Simulation summary

LAK on r²SCAN geometries gives an O atom (bonded to 2 In and 2 Zn; 2.87 Å from the defect) at an O vacancy holding one H (charge -1; as H on metal; the missing O was bonded to 3 In and 1 Zn; nearest metals Ga at 1.7 Å, In at 1.7 Å, In at 2.5 Å, In at 2.9 Å and Zn at 3.2 Å) in non-crystalline In–Ga–Zn oxide with [In]:[Ga]:[Zn] = 4:1:1 (remark: such values missed their lab check; a learned potential made the glass; metals trap two of the electrons, and in HSE06 such forms are almost never as stable as charge +1) a ¹⁷O quadrupole coupling constant (C_Q) of 2.26 MHz. LAK on r²SCAN geometries predicts that an O atom (bonded to 1 In, 1 Ga and 2 Zn at 1.89 to 2.25 Å) in low-density non-crystalline InGaZnO4 (mass density 4.75 g/cm³) (defect-free, melt-quenched sample 8) (remark: such values missed their lab check; a learned potential made the glass) has a ¹⁷O quadrupole coupling constant (C_Q) of 3.06 MHz. HSE06 on r²SCAN geometries gives an O atom (bonded to 3 In; 3.73 Å from the defect) at an O vacancy (charge 0; the missing O was bonded to 3 In; nearest metals In at 1.7 Å, In at 2.1 Å, In at 2.3 Å, In at 3.3 Å and In at 4.0 Å) in amorphous In2O3 (remark: such values missed their lab check; a learned potential made the glass; the structure isn't a minimum in HSE06; it may ionize in a larger cell) a ¹⁷O quadrupole coupling constant (C_Q) of 4.71 MHz. r²SCAN with semicore states predicts that an O atom (bonded to 1 In, 1 Ga and 1 Zn at 1.83 to 2.02 Å) in non-crystalline In–Ga–Zn oxide with [In]:[Ga]:[Zn] = 4:2:3 (defect-free, melt-quenched sample 2) (remark: such values missed their lab check; a learned potential made the glass) has a ¹⁷O quadrupole coupling constant (C_Q) of 4.90 MHz. LAK on r²SCAN geometries predicts that an O atom (bonded to 2 In and 2 Ga at 1.87 to 2.29 Å) in amorphous In-Ga-O with In:Ga = 1:1 (defect-free, melt-quenched sample 4) (remark: such values missed their lab check; a learned potential made the glass) has a ¹⁷O quadrupole coupling constant (C_Q) of 3.02 MHz. r²SCAN predicts that an O atom (bonded to 1 In, 1 Ga and 2 Zn; 3.13 Å from the defect) at an O vacancy holding one H (charge -1; as H on metal; the missing O was bonded to 2 In and 2 Zn; nearest metals Zn at 1.5 Å, In at 2.1 Å, In at 2.2 Å, Zn at 2.4 Å and In at 3.4 Å) in non-crystalline In–Ga–Zn oxide with [In]:[Ga]:[Zn] = 2:1:1 (remark: such values missed their lab check; a learned potential made the glass; it may ionize in a larger cell; metals trap two of the electrons, and in HSE06 such forms are almost never as stable as charge +1) has a ¹⁷O quadrupole coupling constant (C_Q) of -1.96 MHz and a η (EFG) of 0.80. r²SCAN predicts that an O atom (bonded to 3 In and 1 Ga at 2.08 to 2.25 Å) in non-crystalline In–Ga–Zn oxide with [In]:[Ga]:[Zn] = 2:1:2 (defect-free, melt-quenched sample 2) (remark: such values missed their lab check; a learned potential made the glass) has a ¹⁷O quadrupole coupling constant (C_Q) of 2.61 MHz and a η (EFG) of 0.28. LAK on r²SCAN geometries predicts that an O atom (bonded to 2 In and 1 Ga; 3.63 Å from the defect) at interstitial H (charge -1; as a hydroxyl; nearest metals In at 2.6 Å, In at 2.8 Å, In at 2.8 Å, In at 2.9 Å and Ga at 3.0 Å) in amorphous In-Ga-O with In:Ga = 3:1 (remark: such values missed their lab check; a learned potential made the glass; the structure isn't a minimum in HSE06; it may ionize in a larger cell; metals trap two of the electrons, and in HSE06 such forms are almost never as stable as charge +1; includes a lasting rearrangement of the glass) has a ¹⁷O quadrupole coupling constant (C_Q) of 4.41 MHz. LAK on r²SCAN geometries gives an O atom (bonded to 2 In, 1 Ga and 1 Zn; 3.38 Å from the defect) at interstitial H (charge -1; as H on metal; nearest metals Zn at 1.8 Å, In at 2.0 Å, In at 2.1 Å, Zn at 3.2 Å and In at 3.3 Å) in amorphous In-Ga-Zn oxide (In:Ga:Zn = 10:1:1) (remark: such values missed their lab check; a learned potential made the glass; usually not the lowest form at this charge) a ¹⁷O quadrupole coupling constant (C_Q) of 2.61 MHz. LAK on r²SCAN geometries predicts that an O atom (bonded to 2 In and 1 Ga; 3.81 Å from the defect) at an O vacancy (charge +2; the missing O was bonded to 2 In and 1 Ga; nearest metals Ga at 2.4 Å, In at 2.6 Å, Ga at 3.2 Å, In at 3.3 Å and Zn at 3.4 Å) in non-crystalline In–Ga–Zn oxide with [In]:[Ga]:[Zn] = 3:1:2 (remark: such values missed their lab check; a learned potential made the glass; the sign means little, as η is near 1) has a ¹⁷O quadrupole coupling constant (C_Q) of 5.32 MHz. HSE06 on r²SCAN geometries gives an O atom (bonded to 3 Ga at 1.86 to 1.92 Å) (the 3rd highest in coupling of 3 such) in amorphous Ga-Zn oxide (Ga:Zn = 5:1) (defect-free, quenched sample 2) (remark: such values missed their lab check; a learned potential made the glass) a ¹⁷O quadrupole coupling constant (C_Q) of 5.18 MHz. LAK on r²SCAN geometries predicts that an O atom (bonded to 1 In, 2 Ga and 1 Zn; 3.84 Å from the defect) at interstitial H (charge -1; as H on metal; nearest metals In at 1.9 Å, In at 2.0 Å, Ga at 2.8 Å, Ga at 3.0 Å and In at 3.3 Å) in non-crystalline In–Ga–Zn oxide with [In]:[Ga]:[Zn] = 2:2:1 (remark: such values missed their lab check; a learned potential made the glass; usually not the lowest form at this charge) has a ¹⁷O quadrupole coupling constant (C_Q) of 2.99 MHz.